DFT results

Crystal & Symmetry & Functional & Result \\
\hline
Ca2PtAuAl4 & Amm2 & r2SCAN & bare intraband plasma frequency ħω_p 4.70 eV; unscreened plasma energy (minimum over polarisation directions) 4.05 eV; energy of the lowest plasmon mode 13.79 eV; total solar absorptance of an opaque surface 42 %; daylight transmission at 10 nm thickness 29 %; spectral width of the indefinite-permittivity range 0.00 eV \\
Sc2PtSn2 & C2/m & r2SCAN & bare intraband plasma frequency ħω_p 2.62 eV; unscreened plasma energy (minimum over polarisation directions) 2.26 eV; energy of the lowest plasmon mode 14.13 eV; total solar absorptance of an opaque surface 48 %; daylight transmission at 10 nm thickness 24 %; spectral width of the indefinite-permittivity range 0.00 eV \\
cubic Ni$_{3}$O$_{12}$Rh$_{4}$Sr & Im-3 & r2SCAN+U & bare intraband plasma frequency ħω_p 1.86 eV; total solar absorptance of an opaque surface 67 %; daylight transmission at 10 nm thickness 48 %; mean ε2 over 800–2500 nm (interband only, no Drude term) 6.9 \\
Ba2YZrO6 & Fm-3m & r2SCAN & bare intraband plasma frequency ħω_p 1.88 eV; energy of the lowest plasmon mode 1.06 eV; width Δ(ħω) of the transparency band above the plasmon 4.43 eV; total solar absorptance of an opaque surface 83 %; daylight transmission at 10 nm thickness 96 %; mean ε2 over 800–2500 nm (interband only, no Drude term) 0.53 \\